HSE gives Cs2PtCl2Br2 (space group Pmm2) (remark: without LO-TO splitting) a top zone-centre optical mode of 309 cm-1.